Q: What does PBEsol on rescaled r2SCAN geometries give for a free-standing 0.95 nm diameter [010] nanowire of TiSi2 in Fddd (with a the shortest axis and c the longest, 42 atoms per repeat, as Ti14Si28) (remark: this method missed its lab check on elements' work functions; partly reconstructed from the ideal cut)?
A: The work function is 3.94 eV.

Task: estimate the rev-vdW-DF2//r2SCAN+rVV10 result for initially bare W(110), after adsorbing 28.3 F per nm² (0.85 nm² cell) (remark: a rebuilt layer, which a real surface needn't reach; r2SCAN+rVV10 missed its lab check on level shifts).
Answer: work function 5.64 eV and change in work function from the unmodified surface 0.65 eV